First-principles data

MoO₆TaV₂ in No. 146, +0.8% biaxial strain in the (0001) plane; LDA (remark: doubtful); average DOS within approximately ±0.2 eV of the Fermi level: 0.593 states/eV per atom; electron spin polarization in an energy window around E_F: 73.41 %